Calculated properties

the reaction Ru(cymene)(tmm)* → Ru(tmm)* + cymene* on Ru(0001) precovered with 10.1 H per nm², 1.59 nm² cell, cymene: p-cymene, tmm: trimethylenemethane by RPBE//rev-vdW-DF2 (remark: the search may have missed a lower arrangement of the layer; any barrier to entering the layer is left out; DFT didn't follow the whole path) => transition-state energy relative to the gas-phase reactant 2.42 eV
adsorbed N2H4 → adsorbed NH2NH + adsorbed H on Rh(111) bearing 2.5 Me-amd ligands per nm², 1.57 nm² cell, Me-amd: N,N'-dimethylacetamidinate by rev-vdW-DF2 (remark: this method missed its lab check on clean surfaces' barriers; any barrier to entering the layer is left out) => transition-state energy relative to the gas-phase reactant -0.51 eV
decomposition of surface-bound MoO2I2 to surface-bound MoOI2 and O on Mo(321) with 5.4 coadsorbed Al atoms per nm², supercell area of 1.11 nm² by rev-vdW-DF2 (remark: this method missed its lab check on clean surfaces' barriers) => transition-state energy relative to the gas-phase reactant -5.53 eV, coverage-induced shift of the transition-state energy from its clean-surface value, both relative to the gas phase 1.34 eV
step HCOOH* → HCOO* + H* on hfac-precovered Ir(211) (1.6 hfac/nm²), 1.82 nm² cell, hfac: hexafluoroacetylacetonate by optB88-vdW//rev-vdW-DF2 (remark: the same calculation in rev-vdW-DF2 missed its lab check on clean surfaces' barriers; any barrier to entering the layer is left out) => transition-state energy relative to the gas-phase reactant -1.05 eV